{"compound": "RuPtCuAl", "space_group": "#216", "method": "N12", "remark": "without LO-TO splitting", "highest-frequency Γ mode without LO–TO splitting [cm^-1]": 286}
{"compound": "Ca2PdNiZn", "space_group": "#44", "system": "(001) biaxial strain, ε = -1.5%", "method": "PET-OMat-S (machine-learned potential)", "remark": "without LO-TO splitting", "highest-frequency Γ mode without LO–TO splitting [cm^-1]": 210}
{"compound": "Cd4SeTe3", "space_group": "#6", "system": "(001) biaxial strain, ε∥ = -1.5%, ε⊥ = 0", "method": "r²SCAN", "remark": "without LO-TO splitting", "highest-frequency Γ mode without LO–TO splitting [cm^-1]": 182}
{"compound": "CsNaZn2Sb2", "space_group": "P-3m1", "method": "HSE", "remark": "without LO-TO splitting", "highest-frequency Γ mode without LO–TO splitting [cm^-1]": 204}
{"compound": "CdPtSn2O6", "space_group": "#65", "system": "at a pressure of 3 GPa", "method": "PET-OMat-S (machine-learned potential)", "remark": "without LO-TO splitting", "highest-frequency Γ mode without LO–TO splitting [cm^-1]": 696}
{"compound": "CdIn2GeSbAs3", "space_group": "Cm", "system": "-1.5% uniaxial strain along [010]", "method": "GGA-PBEsol", "remark": "without LO-TO splitting", "highest-frequency Γ mode without LO–TO splitting [cm^-1]": 249}
{"compound": "Cs2MoOCl5", "space_group": "I4mm", "method": "HSE", "remark": "without LO-TO splitting", "highest-frequency Γ mode without LO–TO splitting [cm^-1]": 1015}
{"compound": "SrAsH", "space_group": "P21/m", "system": "-0.8% biaxial strain in the (010) plane", "method": "PET-OMAD-S (machine-learned potential)", "remark": "without LO-TO splitting", "highest-frequency Γ mode without LO–TO splitting [cm^-1]": 1877}
{"compound": "AgInSiTe4", "space_group": "#82", "method": "r²SCAN", "remark": "without LO-TO splitting", "highest-frequency Γ mode without LO–TO splitting [cm^-1]": 350}
{"compound": "Al2BiSbO8", "space_group": "#65", "method": "LDA", "remark": "without LO-TO splitting", "highest-frequency Γ mode without LO–TO splitting [cm^-1]": 769}
{"compound": "MgCdGe2P3As", "space_group": "#1", "system": "+3% strain applied along the [010] axis", "method": "r²SCAN", "remark": "without LO-TO splitting", "highest-frequency Γ mode without LO–TO splitting [cm^-1]": 372}
{"compound": "Ca2IrH5", "space_group": "#107", "system": "in the unit cell of Sr2IrH5", "method": "r²SCAN", "remark": "without LO-TO splitting", "highest-frequency Γ mode without LO–TO splitting [cm^-1]": 1988}
{"compound": "InGa5P5Sb", "space_group": "#156", "system": "(0001) biaxial strain, ε = +2.4%", "method": "GFN1-xTB (tight binding)", "remark": "without LO-TO splitting", "highest-frequency Γ mode without LO–TO splitting [cm^-1]": 354}
{"compound": "Mn6N", "space_group": "P-31m", "system": "+1.6% biaxial strain in the (0001) plane", "method": "r²SCAN", "remark": "without LO-TO splitting", "highest-frequency Γ mode without LO–TO splitting [cm^-1]": 654}
{"compound": "Mg2ZnAs2", "space_group": "#156", "method": "GGA-PBEsol", "remark": "without LO-TO splitting", "highest-frequency Γ mode without LO–TO splitting [cm^-1]": 302}
{"compound": "MoSi2-type Au2Al", "system": "(001) biaxial strain, ε = -0.5%", "method": "r²SCAN", "remark": "without LO-TO splitting", "highest-frequency Γ mode without LO–TO splitting [cm^-1]": 197}
{"compound": "NbW3", "space_group": "#71", "method": "GGA-PBEsol", "remark": "without LO-TO splitting", "highest-frequency Γ mode without LO–TO splitting [cm^-1]": 263}
{"compound": "IrCu2", "space_group": "C2/m", "method": "GGA-PBEsol", "remark": "without LO-TO splitting", "highest-frequency Γ mode without LO–TO splitting [cm^-1]": 252}
{"compound": "K2AcLaTe4", "space_group": "#10", "method": "GGA-PBEsol", "remark": "without LO-TO splitting", "highest-frequency Γ mode without LO–TO splitting [cm^-1]": 139}
{"compound": "MgTaRu2", "space_group": "#225", "method": "GGA-PBEsol", "remark": "without LO-TO splitting", "highest-frequency Γ mode without LO–TO splitting [cm^-1]": 337}
{"compound": "NaGaSTe", "space_group": "Cc", "system": "on the lattice of AgGaSTe", "method": "GGA-PBEsol", "remark": "without LO-TO splitting", "highest-frequency Γ mode without LO–TO splitting [cm^-1]": 352}
{"compound": "Ca2MnTeO6", "space_group": "#225", "method": "HSE", "remark": "not the ground state; without LO-TO splitting", "highest-frequency Γ mode without LO–TO splitting [cm^-1]": 812}
{"compound": "SrAgBi", "space_group": "#109", "system": "at a pressure of 1 GPa", "method": "MACE-MPA-0 (machine-learned potential)", "remark": "without LO-TO splitting", "highest-frequency Γ mode without LO–TO splitting [cm^-1]": 142}
{"compound": "Al2TeS4", "space_group": "#12", "method": "rVV10", "remark": "without LO-TO splitting", "highest-frequency Γ mode without LO–TO splitting [cm^-1]": 513}